DFT results

crystal  theory  remark  hopping diffusion barrier E_hop along the lowest-barrier direction [eV]  activation energy for adatom exchange with a surface atom [eV]
isolated Cu adatom on a monolayer of Ni grown pseudomorphically on Cu(100)  r2SCAN+rVV10  not checked against measurements; the added element's arrangement is assumed  0.674  0.762
single adatom of Cu on Ru(0001) with one quarter of its top-layer sites taken by Pb  GGA-PBEsol  not checked against measurements; the added element's arrangement is assumed  0.639  1.164